Computed values

Q: What does MACE-MPA-0 (machine-learned potential) give for InO3Sc (R-3) (+0.5% isotropic strain within the (0001) plane)?
A: The strain energy is 0.643 meV atom⁻¹ and the mean in-plane normal stress in the tension-positive convention is 1.511 GPa.

Q: What does PBE give for Ag2GeZn (Fm-3m)?
A: The near-Fermi-level density of states (DOS, window half-width ≈ 0.2 eV) is 0.321 states/eV per atom, the mean magnitude of the group velocity on the Fermi surface is 10.00 10⁵ m/s, the elastic stiffness constant C11 is 69.57 GPa, the elastic stiffness constant C12 is 81.31 GPa, the elastic stiffness constant C44 is 12.73 GPa and the intraband plasma frequency ω_p (isotropic average) is 6.867 eV.